Calculated properties

Calculations on an O atom (neighbours Ga at 1.90 Å (which has 4 O), Zn at 1.97 Å (4 O), In at 2.16 Å (5 O), In at 2.42 Å (5 O)) in low-density amorphous InGaZnO₄ (4.75 g/cm³) (quenched, defect-free, sample ID 5, 1 eV broadening applied, energy calibrant: measured ZnO peak) with r2SCAN with half a core hole (remark: not checked against measurements; a learned potential made the glass) yield an O K-edge σ_abs at peak 1 of 4 of 0.99 Mb, a cross section at the 2nd of 4 maxima in the O K-edge NEXAFS of 1.00 Mb, a σ_abs at the 3rd of 4 O K-edge peaks of 0.94 Mb and an O K-edge absorption cross section at the 4th of 4 peaks of 0.50 Mb.

With LAK with a full core hole on r2SCAN geometries, we obtain for an O atom (neighbours Ga at 1.94 Å (which has 5 O), In at 2.10 Å (6 O), Ga at 2.13 Å (6 O), In at 2.14 Å (5 O)) in amorphous ternary oxide containing indium and gallium in a mole ratio of 1 to 2 (defect-free melt-quenched model 1, after rearrangement to a lower-energy configuration, 1 eV broadening, energies calibrated against the measured peak of ZnO) (remark: not checked against measurements; a learned potential made the glass) an O K-edge σ_abs at peak 1 of 2 of 0.61 Mb and a cross section at the 2nd of 2 maxima in the O K-edge NEXAFS of 1.16 Mb.

With r2SCAN with half a core hole, we obtain for an O atom (neighbours Ga at 1.83 Å (which has 5 O), In at 2.07 Å (5 O), In at 2.13 Å (6 O)) in In-Ga-Zn oxide (amorphous, 3:2:1 metal atomic ratio) (quenched, defect-free, sample ID 7, 1 eV broadening applied, energy calibrant: measured ZnO peak) (remark: not checked against measurements; a learned potential made the glass) an O K-edge σ_abs at peak 1 of 4 of 0.76 Mb, a cross section at the 2nd of 4 maxima in the O K-edge NEXAFS of 0.68 Mb, a σ_abs at the 3rd of 4 O K-edge peaks of 0.98 Mb and an O K-edge absorption cross section at the 4th of 4 peaks of 0.52 Mb.